Computed values

At the DFT-PBEsol level, diffusion of the pair of substitutional Cl and a vacancy on Rh sites along the Σ5 (310)[001] symmetric tilt grain boundary in CsCl-type RhAl (remark: not checked against measurements) shows a migration barrier (along [001]) of 2.07 eV, a migration barrier (along [1-30]) of 4.60 eV, a migration barrier in the easiest direction minus the bulk's of -1.63 eV and a migration barrier in the easiest direction minus the bulk's, plus the segregation energy of -3.74 eV.
According to PBEsol on r2SCAN geometries, Bi migration by the vacancy mechanism in MoP (space group P-6m2) (on Mo's site, paired with a vacancy of Mo) (remark: not checked against measurements; a structure wasn't relaxed in its final electronic state; a saddle isn't fully relaxed; an upper bound; activation energies built on it missed their lab check) has a migration barrier (within the (001) plane) of 4.13 eV and a top of the highest hop in which the guest moves (above the lowest guest-vacancy pair) of 1.38 eV.
At the optB86b-vdW on r2SCAN geometries level, vacancy-mediated Cd diffusion in Ag (space group Fm-3m) (occupying the Ag lattice site, associated with a missing Ag atom) (remark: not checked against measurements) shows a migration barrier (in all three dimensions) of 0.65 eV, a top of the highest hop in which the guest moves (above the lowest guest-vacancy pair) of 0.48 eV and a solute-vacancy binding energy (positive if they attract) of 0.04 eV.
At the PBEsol on r2SCAN geometries level, vacancy-mediated Rh diffusion in Si3 Ti5 (space group P6_3/mcm) (occupying the Ti lattice site, associated with a missing Ti atom) (remark: not checked against measurements; activation energies built on it missed their lab check) shows a migration barrier (along [001]) of 2.93 eV, a upper bound on the migration barrier (in all three dimensions) of 3.50 eV and a top of the highest hop in which the guest moves (above the lowest guest-vacancy pair) of 2.93 eV.
At the RPBE on r2SCAN geometries level, vacancy-mediated La diffusion in N1 Ta1 (space group P-62m) (occupying the Ta lattice site, associated with a missing Ta atom) (remark: not checked against measurements; a structure wasn't relaxed in its final electronic state; activation energies built on it missed their lab check) shows a migration barrier (along [001]) of 4.68 eV, a upper bound on the migration barrier (in all three dimensions) of 4.81 eV and a top of the highest hop in which the guest moves (above the lowest guest-vacancy pair) of 4.43 eV.
At the RPBE on r2SCAN geometries level, vacancy-mediated vanadium diffusion in Si2 Ta1 (space group P6_222) (occupying the Ta lattice site, associated with a missing Ta atom) (remark: not checked against measurements; an upper bound; activation energies built on it missed their lab check) shows a migration barrier (in all three dimensions) of 5.31 eV and a top of the highest hop in which the guest moves (above the lowest guest-vacancy pair) of 5.04 eV.
At the DFT (r2SCAN) level, vacancy-mediated Be diffusion in Mo1 N1 (space group Pnma) (Mo-site substitution plus Mo vacancy, b < c < a cell convention) (remark: not checked against measurements; the perfect host can distort, which makes this less sure; a structure wasn't relaxed in its final electronic state; activation energies built on it missed their lab check) shows a migration barrier (along [010]) of 3.07 eV, a upper bound on the migration barrier (in all three dimensions) of 3.45 eV and a top of the highest hop in which the guest moves (above the lowest guest-vacancy pair) of 3.07 eV.
According to RPBE on r2SCAN geometries, vacancy-mediated Sc diffusion in Al1 Os1 (space group Pm-3m) (starting from Sc_Os + V_Os, lowest-energy pair with Sc moved to the Al site) (remark: not checked against measurements; an upper bound; activation energies built on it missed their lab check) has a migration barrier (in all three dimensions) of 2.68 eV and a top of the highest hop in which the guest moves (above the lowest guest-vacancy pair) of 1.53 eV.
According to PBEsol on r2SCAN geometries, vacancy-mediated Bi diffusion in Al1 Ru1 (space group Pm-3m) (occupying the Al lattice site, associated with a missing Al atom) (remark: not checked against measurements; a structure wasn't relaxed in its final electronic state; an upper bound; activation energies built on it missed their lab check) has a migration barrier (in all three dimensions) of 3.46 eV and a top of the highest hop in which the guest moves (above the lowest guest-vacancy pair) of 3.03 eV.
At the RPBE on r2SCAN geometries level, vacancy-mediated Ni diffusion in N1 V1 (space group P-6m2) (occupying the V lattice site, associated with a missing V atom) (remark: not checked against measurements; activation energies built on it missed their lab check) shows a migration barrier (within the (001) plane) of 2.11 eV, a upper bound on the migration barrier (in all three dimensions) of 2.70 eV and a top of the highest hop in which the guest moves (above the lowest guest-vacancy pair) of 1.72 eV.
According to RPBE on r2SCAN geometries, vacancy-mediated Ge diffusion in Ni2 Si1 (space group Pnma) (Ni sublattice, paired with V_Ni, lattice parameters b < a < c) (remark: not checked against measurements; activation energies built on it missed their lab check) has a migration barrier (along [010]) of 1.02 eV, a upper bound on the migration barrier (in all three dimensions) of 1.16 eV and a top of the highest hop in which the guest moves (above the lowest guest-vacancy pair) of 0.93 eV.
At the RPBE on r2SCAN geometries level, Zn migration by the vacancy mechanism in NbN (space group P-6m2) (on N's site, paired with a vacancy of N) (remark: not checked against measurements; activation energies built on it missed their lab check) shows a migration barrier (within the (001) plane) of 2.69 eV, a upper bound on the migration barrier (in all three dimensions) of 4.80 eV and a top of the highest hop in which the guest moves (above the lowest guest-vacancy pair) of 0.81 eV.
According to DFT-PBEsol, diffusion of the pair of substitutional W and a vacancy on Si sites in bulk C54 TiSi2 (remark: not checked against measurements) has a migration barrier of 1.08 eV.
At the RPBE on r2SCAN geometries level, Mn migration by the interstitial mechanism in V2AlC (space group P63/mmc) (remark: not checked against measurements) shows a migration barrier (within the (001) plane) of 0.28 eV, a upper bound on the migration barrier (in all three dimensions) of 4.06 eV and a solution energy at the highest saddle (against bulk Mn) of 3.49 eV.
At the RPBE level, diffusion of the pair of substitutional Zn and a vacancy on Ni sites along the Σ5 (310)[001] symmetric tilt grain boundary in CsCl-type NiAl (remark: not checked against measurements; a lower path may exist) shows a migration barrier (along [001]) of 1.36 eV, a migration barrier (along [1-30]) of 3.35 eV, a migration barrier in the easiest direction minus the bulk's of -1.05 eV and a migration barrier in the easiest direction minus the bulk's, plus the segregation energy of -2.17 eV.
At the optB86b-vdW on r2SCAN geometries level, Sb_i diffusion in Si2 Zr1 (space group Cmcm) (unit cell chosen so that c < a < b) (remark: not checked against measurements) shows a migration barrier (within the (010) plane) of 2.19 eV, a upper bound on the migration barrier (in all three dimensions) of 3.38 eV and a solution energy at the highest saddle (against bulk Sb) of 6.35 eV.